YRbO2 (space group P63/mmc) by DFT-r2SCAN → density 5.03 g/cm³, cohesive energy 5.59 eV/atom
Zr12Li25CN23 (space group P1) by DFT-r2SCAN → density 4.35 g/cm³, energy above competing phases 26 meV/atom, cohesive energy 4.93 eV/atom